First-principles data

formula  space group  case  method  remark  result
Ni4AgCuSn2  R-3m, No. 166  +0.75% axial strain in the [0001] direction  PET-OMat-S (machine-learned potential)  -  cell volume per atom 14 A^3/atom
ordered In0.5GaAl0.5O3  R3, No. 146  -  PBEsol  doubtful  hole conductivity effective mass (directional harmonic mean) 1.587 m_e
ordered Sn0.125Si0.875C  P3m1, No. 156  -  PBEsol  -  lowest zone-center optical phonon frequency (negative if imaginary) 76.50 cm^-1; mean electronic dielectric constant ε_∞ 7.539; zero-frequency electronic refractive index (directional average) 2.746; Δn (n_e − n_o) 0.089
MnV2P4O14  P-1  -  r2SCAN  -  maximum spin magnetic moment on a single atom 4.640 μ_B